At the optB88-vdW//rev-vdW-DF2 level, SiFI₃(ads) → SiI₃(ads) + F(ads) on Si-terminated RhSi(011) (MnP type, axes b < a < c) (remark: the same calculation in rev-vdW-DF2 missed its lab check; the path may rise further; only an estimate, as no saddle converged; a reactant or product has no intact minimum; further bonds break past the saddle) shows an ETS − EIS, with the adsorbed reactant as initial state of 0.36 eV and an apparent activation barrier, referenced to the gas-phase reactant of -0.62 eV.
At the HSE06 at r²SCAN's lattice level, C at the O position neighboring Y at the Hf position in m-HfO₂ (charge +3, at a 3-fold site of O, C1 symmetry, local vibrational mode: the highest of 2, mainly a stretch of O-C) (remark: its lab check passed, but had no case like this) shows an ω_harm of 1449 cm⁻¹.